Within HSE06, a Rb atom occupying a Ba lattice site in BaAl2Te4 in P4/nbm, #125 (1 in 4) is found to have a calculated maximum gap around the Fermi energy of 2.329 eV and a calculated energy of the lowest unoccupied state relative to the highest occupied state of 0.000 eV. A Fe atom occupying a S lattice site (site 1 of 3) in ZrS3 (zirconium trisulfide) in P21/m, #11 (8.33% Fe) was studied in r²SCAN+rVV10, where its calculated maximum gap around the Fermi energy equals 0.789 eV and its calculated energy of the lowest unoccupied state relative to the highest occupied state equals 0.789 eV. In the lab, undoped ZrS3 (ZrSe3 type, P21/m) shows an optical gap of 2.2 eV (optical absorption). Within HISS, CsFe2Se3 in Cmcm, #63 is found to have a calculated band gap Eg of 0.00 eV. Within HISS, a neutral Nb vacancy (site 2 of 2) in Ta4Nb2C3 in P3m1 (36-atom cell) is found to have an average DOS within approximately ±0.4 eV of the Fermi level of 0.226 states/eV per atom. the (100) Ag4In5 surface in C2/m, #12 (5.0 Å film) was studied in HISS, where its average DOS within approximately ±0.2 eV of the Fermi level equals 0.394 states/eV per atom. the (0001) MnAu3 surface in P63/mmc, #194 (9.4 Å film) was studied in optPBE-vdW (remark: not the ground state; doubtful: it includes the strain energy of another functional's geometry), where its surface energy per unit area equals 0.93 J m-2. Within r2SCAN, ScTi3Co6Ni2 in R3m, #160 (remark: doubtful) is found to have a magnetic moment of 0.51 μ_B/atom. Within HSE06, the (010) Y2CoSi2 surface in C2/m, #12 (6.1 Å film) is found to have an average DOS within approximately ±0.2 eV of the Fermi level of 0.419 states/eV per atom, a spin polarization around the Fermi energy of -27.93 % and a largest atomic spin magnetic moment of 1.890 μ_B. Within PBEsol, a Zr atom occupying an Y lattice site in LaYRu2Si2 in P4mm, #99 (1 in 4) is found to have a unit cell dimension a of 4.164 Å, a c-axis lattice parameter of 6.790 Å, a mean dopant–neighbour distance over the 10 closest atoms of 2.990 Å and a ΔV/V (per-atom volumes) of -0.890 %. the (0001) β-germanium nitride surface in P63/m, #176 (7.7 Å film) was studied in r2SCAN, where its ionisation energy equals 6.18 eV. Within r2SCAN, neutral antisite Se on the S sublattice in ZnIn2SSe3 in P1, #1 (35-atom cell, from the pure elements) is found to have a formation energy E_f of 0.14 eV. Within r2SCAN, As substituting for O (4-fold site) in In2Si2O7 in Fd-3m (1 in 28) is found to have a mean dopant–neighbour distance over the 4 closest atoms of 2.356 Å and a ΔV/V (per-atom volumes) of 5.181 %.